Simulation summary

1. N2O adsorbed on Ru(0001) precovered with 3.1 Me-amd per nm², 1.59 nm² cell, Me-amd: N,N'-dimethylacetamidinate: optB88-vdW//rev-vdW-DF2 (remark: the same calculation in rev-vdW-DF2 missed its lab check on clean surfaces; an adsorbed state may be short-lived; the clean surface's cell may differ in width) change in adsorption energy from the clean surface (positive if weaker) 0.01 eV
2. MoBr4* on Si-precovered Mo(110), 10.7 Si nm⁻², periodic surface cell of 1.12 square nanometres: RPBE//rev-vdW-DF2 (remark: the same calculation in rev-vdW-DF2 missed its lab check on clean surfaces; an adsorbed state may be short-lived; it may split as it lands; the clean surface was searched harder than the layer) change in adsorption energy from the clean surface (positive if weaker) 3.17 eV